Simulation summary

At the LAK on r²SCAN geometries level, an O atom (bonded to 1 In and 2 Ga; 3.81 Å from the defect) at an O vacancy holding two H (charge 0; as one H on metal and a hydroxyl; the missing O was bonded to 3 In; nearest metals In at 2.0 Å, In at 2.1 Å, In at 2.3 Å, Zn at 3.0 Å and Zn at 3.2 Å) in non-crystalline InGaZnO4 (remark: such values missed their lab check; a learned potential made the glass; it may ionize in a larger cell; includes a lasting rearrangement of the glass) shows an electric quadrupole coupling constant C_Q of the O-17 nucleus of 5.28 MHz. According to ωB97X-D3(BJ), gaseous Mo(Me-amd)⁺ (quintet, cation of: (N,N'-dimethylacetamidinato)molybdenum) has a Hirshfeld charge on Mo of 0.80 e, a Hirshfeld charge on the N,N'-dimethylacetamidinato ligand of 0.20 e, a Mo Hirshfeld spin population of 3.74 and a Hirshfeld spin population on the N,N'-dimethylacetamidinato ligand of 0.27. At the PBEsol on r²SCAN geometries level, Ag migration by the vacancy mechanism in Ta2C (P-3m1) (on Ta's site, paired with a vacancy of Ta) (remark: not checked against measurements) shows an Eb(solute–vacancy), with Eb > 0 for attraction of 0.97 eV. According to ωB97M-V/SMD//B3LYP-D4 with 12 explicit outer waters, the aqueous half-reaction [Cu(C2H3N3)(H2O)5]²⁺ + e⁻ ⇌ [Cu(C2H3N3)(H2O)2]⁺ + 3 H2O (ligand, in any protonation state: 1,2,4-triazole) (remark: the method's mean absolute error on like measurements is 0.19 V; a structure keeps a stray imaginary mode) has a standard redox potential (vs. SHE) of 0.26 V. At the r²SCAN + one-dimensional multiphonon theory with HSE06 coupling level, an Ir atom occupying a Hf lattice site (IrHf) in monoclinic HfO2 (P21/c, no. 14) (net magnetization 1 μB (q = 0), 0 μB (q = -1)) (remark: the host also self-traps holes; from an extrapolated curve; other routes probably dominate; such values missed their lab check badly, and real capture can be far faster) shows a hole capture cross-section σp at room temperature via direct multiphonon emission, defect charge q = -1 before capture of 2.1e-20 cm². According to r²SCAN-D4//ωB97X-D3(BJ), the gas-phase dissociative electron attachment e⁻ + Ga(OAc)3 → Ga(OAc)2⁻ (rearranged) + OAc (remark: not checked against measurements) has a thermochemical onset at 0 K of 2.09 eV. At the ωB97M-V without VV10//ωB97X-D3(BJ) level, gaseous IrO2Cl2 (name: dichlorodioxoiridium) (remark: not checked against measurements) shows an isotropic static electronic polarizability of 11.1 Å^3. At the transition-state theory on RPBE//r²SCAN+rVV10 level, the reaction Hf-O-H* + HfCl4 → Hf-O-HfCl3* + HCl (next cycle's ligand exchange; following O-H* + HfCl4 → O-HfCl3* + HCl and then O-HfCl3* + H2O → O-HfCl2(OH)* + HCl and then O-HfCl2(OH)* + H2O → O-HfCl(OH)2* + HCl and then O-HfCl(OH)2* + H2O → O-Hf(OH)3* + HCl; the grafted Hf is bonded to one O and one OH of the surface) on α-cristobalite SiO2(101) with 4.9 Q3 silanols (single Si-OH) per nm² (surface cell area 1.63 nm²) (remark: r2SCAN+rVV10 missed its lab check on barriers; a lower path may exist) shows a log10 k_ads→TS (k in s⁻¹) at 100 °C of -1.1, a log10 k_ads→TS (k in s⁻¹) at 200 °C of 2.0, a log10 k_ads→TS (k in s⁻¹) at 300 °C of 3.9 and a log10 k_ads→TS (k in s⁻¹) at 400 °C of 5.3. At the r²SCAN with HSE06 band edges level, an Ag atom occupying an Al lattice site (AgAl) in CuAu-ordered Ga0.5Al0.5As (chemically ordered alloy) (remark: a further charge may be stable) shows an upper limit of the stable charge-state range of 0.00 e and a lower limit of the stable charge states of -2 e. At the scalar-relativistic Hartree-Fock level, the zirconium–technetium neutral-atom pair in isolation (lowest-lying state found, central collision (b = 0), energy in the centre-of-mass frame) (remark: not checked against measurements) shows a minimum approach distance at an energy of 3 eV of 1.850 Å, a minimum approach distance at an energy of 10 eV of 1.576 Å, a minimum approach distance at an energy of 30 eV of 1.362 Å, a minimum approach distance at an energy of 100 eV of 1.123 Å, a minimum approach distance at an energy of 300 eV of 0.906 Å and a minimum approach distance at an energy of 1000 eV of 0.667 Å. At the ωB97M(2)//PBE0-D3(BJ) level, the gas-phase reaction SrEt2 → SrEt + Et (remark: not checked against measurements) shows a BDE_298 of 165.3 kJ/mol. At the DFT-r2SCAN level, an interstitial Mg atom in hydrogenated amorphous silicon containing 10 at.% hydrogen (charge state q = 0, lowest-energy site per supercell, averaged over supercells) (remark: this method missed its lab check; a learned potential made the glass) shows a shortest interatomic distance from Mg of 2.60 Å. According to transition-state theory on optB88-vdW//r²SCAN+rVV10, bis(cyclopentadienyl)cobalt adsorbed on a full inhibitor layer of aniline (bound by aniline → C6H6N* + ½ H2; 2.0 per nm²) on pristine Co(0001) (1.47 nm² periodic slab, gas held at 10 Pa) (remark: not checked against measurements; its electronic state is in doubt; the inhibitors move aside, over an unknown barrier; with estimated vibrations) has a log10(equilibrium coverage) of the molecularly adsorbed species at 250 °C, as a fraction of sites and with reactions neglected of -2.3. According to DFT-r2SCAN, the recoil ejection of SiH3 from the surface of Si(111), with one H on each top Si atom, then modified (added H: 5.2 per nm²) (outward momentum normal to the surface imparted to the entire SiH3 moiety, attached via 1 Si–Si bond with its Si lying 0.55 Å beneath the topmost atom, 1.15 nm² simulation cell, 0 K) (remark: this method missed its lab check on differences between elements' cohesive energies) has a single-point removal energy of neutral SiH3 with no geometry optimization of 2.92 eV. At the HSE06-D3(BJ)//r²SCAN+rVV10 level, the reaction InBr3* → In vacancy + InBr3(g) at a top In atom (originally bonded to 3 O and 3 F) on fluorinated bixbyite In2O3(111), F areal density 3.4 × 10¹⁴ cm⁻² (surface unit cell of 1.78 nm²) (remark: not checked against measurements; a state may be metastable) shows an energy change on desorption of the etch product of 5.57 eV. At the r²SCAN+rVV10 level, one S atom on free-standing pristine monolayer h-BN (at the transition state for passing through) (remark: bonds of the sheet break open) shows an energy penalty for distortion of the host sheet of 10.39 eV and a total magnetic moment of 0.00 Bohr magnetons. According to r²SCAN-D4//ωB97X-D3(BJ), gaseous Al(iPr)Cl2 (name: dichloro(isopropyl)aluminium) (remark: not checked against measurements) has an adiabatic electron affinity (EA_a) of 1.04 eV and an E(neutral) − E(anion) at the anion's equilibrium geometry of 2.02 eV. According to HSE06 + Boltzmann transport with a constant relaxation time, the La-Rh-In compound LaRhIn5 (P4/mmm, no. 123) (after r2SCAN structural relaxation) (remark: the same calculation in r2SCAN missed its lab check on Hall coefficients for a constant mean free path) has an ordinary low-field Hall coefficient RH for B ∥ a at 295 K (negative for electrons) of 2.54 ×10⁻¹⁰ m³/C, a weak-field ordinary Hall constant at 295 K for a c-axis field (positive if hole-like) of -3.08 ×10⁻¹⁰ m³/C and an ordinary Hall coefficient R0 in the weak-field limit at 295 K, averaged over directions (negative for electron-like carriers) of 0.665 ×10⁻¹⁰ m³/C. According to HSE06 on r²SCAN geometries, an O atom (bonded to 2 In and 2 Zn; 3.42 Å from the defect) at an O vacancy holding one H (charge +1; as H on metal; the missing O was bonded to 3 In and 1 Ga; nearest metals In at 1.9 Å, In at 2.5 Å, In at 2.6 Å, Ga at 2.7 Å and Zn at 3.0 Å) in amorphous In-Ga-Zn oxide (In:Ga:Zn = 1:2:1) (remark: such values missed their lab check; a learned potential made the glass; includes a lasting rearrangement of the glass) has an electric quadrupole coupling constant C_Q of the O-17 nucleus of -1.65 MHz. At the DFT-HSE06 level, the fluorine-on-oxygen substitutional defect in amorphous indium-gallium-zinc oxide (In:Ga:Zn molar ratio of 5:1:6) (host O site with Zn/In/Zn/In neighbours originally at 1.99/2.05/2.12/2.31 Å, EF at CB minimum, w.r.t. ½F2 and ½O2) (remark: a learned potential made the glass; not checked against measurements; one site in one model; in a larger cell the conduction band may take its electrons; includes a lasting rearrangement of the glass) shows a formation energy in charge state -1 of 1.04 eV. According to LC-ωPBE-D3(BJ)/SMD//B3LYP-D4, the process NH2OH + W(O)2(OH)(OW(O)2(OH)) → W(O)2(OH)(ONH2) + W(O)2(OH)2 in the aqueous phase (un-ionized molecules at 1 M in pure water, without explicit solvation) (remark: checked against only a few measurements) has a ΔG of reaction (25 °C) of -19.9 kJ/mol. At the PBE0-D3(BJ)/SMD//B3LYP-D4 level, aqueous Zr-O scission with H2O2 as the etching species (no O-O cleavage, ZrF3-OZr(OH)3 cluster for ZrO2) (extra explicit waters: 3, etchant: 1 M, path: new group binds to the metal first) (remark: this method missed its lab check; the change with temperature is unreliable; the metal has fewer neighbors than in many solids, so may react far more easily than its film; the metal may hold too few waters; ωB97M-V's barriers on metals are below measured ones; forms with a further bridge, which can be much lower, were left out) shows a log₁₀(k_TST/s⁻¹) per bond (80 °C, [etchant] = 1 M) of 7.1. According to DFT-r2SCAN, Si3Ge (P-4m2) with C on 12.5% of the Ge sites (1.5×10²¹ cm⁻³) (ordered alloy, periodic array of neutral dopants, at the undoped r2SCAN lattice, site symmetry -42m) (remark: not checked against measurements) has a mean nearest-neighbour distance of carbon of 2.029 Å, a distance of C from the ideal lattice position of 0.00 Å and an average first-shell distance around the replaced atom in the undoped lattice of 2.396 Å. According to DFT-r2SCAN, Na_i in a-SiOCN:H (11% H) (+1 charge state, average over supercells) (remark: the glass is a bond-switching model) has a Bader charge of Na in the initial-state minimum before the hop of 0.92 e, an initial-state total magnetic moment for migration of 0 Bohr magnetons, a nearest-neighbour distance of Na in the initial state of migration of 2.42 Å and a lattice strain energy of the amorphous network before the migration jump of 0.29 eV.